SiHI2 adsorbed on Ni-terminated δ-Ni2Si(100) (axes b < a < c) precovered with 22.9 Ni per nm², 1.05 nm² surface supercell by rev-vdW-DF2 (remark: an adsorbed state may be short-lived) → shortest bond from adsorbate I to surface Ni 2.55 Å, shortest bond from adsorbate Si to surface Ni 2.15 Å, shortest bond from adsorbate H to surface Ni 1.61 Å, longest I-Si bond length within the adsorbate 2.71 Å, Si-H bond length within the adsorbate 1.68 Å